Simulation summary

Compound  Space group  System  experiment  Theory  Remark  low-frequency dielectric constant
strontium zirconium oxide (SrZrO3)  P2_1/m  -  SrZrO3 (Pnma): static permittivity = 30 (ceramic, at 7 GHz)  r2SCAN  -  8
sodium magnesium zirconium selenide (Na2MgZrSe4)  P2/m  (010) in-plane biaxial strain of +1%, no out-of-plane cell relaxation  -  r2SCAN  doubtful  30
BaBrHO  P6_3mc  -  -  PBEsol  -  7
aluminum fluoride (AlF3)  Pm-3m  -  AlF3 (R-3c): static permittivity = 6  r2SCAN  -  5